Computed values

bare Ru(0001), reaction Ru(chd)(CO)3 → C9H7O3Ru* + H* (by C-H scission; Ru(chd)(CO)3 = tricarbonyl(1,3-cyclohexadiene)ruthenium) at a full inhibitor layer of butanal (bound by butanal → C4H7O* + ½ H2; 3.8 per nm²), 1.57 nm² cell / optB88-vdW//r2SCAN+rVV10 (remark: not checked against measurements; a product has no bond to the surface, and might desorb; the inhibitors move aside, over an unknown barrier) / ΔE<sub>rxn</sub> (separated reactants → adsorbed products): 0.04 eV